First-principles data

formula & space group & system & functional & result \\
\hline
ZrSiO4 & I41/amd & Rh_{Si} defect & HSE06 & closest rhodium–oxygen distance, charge state -4 1.98 Å; Rh displacement from the ideal lattice site, charge state -4 0.84 Å; closest rhodium–oxygen distance, charge state -5 1.98 Å; Rh displacement from the ideal lattice site, charge state -5 0.91 Å \\
YAG (Y3Al5O12) & Ia-3d & Rh on Y's site & HSE06 & closest rhodium–oxygen distance, charge state +2 2.01 Å; Rh displacement from the ideal lattice site, charge state +2 0.39 Å; closest rhodium–oxygen distance, charge state +1 2.00 Å; Rh displacement from the ideal lattice site, charge state +1 0.49 Å; closest rhodium–oxygen distance, charge state 0 2.08 Å; Rh displacement from the ideal lattice site, charge state 0 0.28 Å \\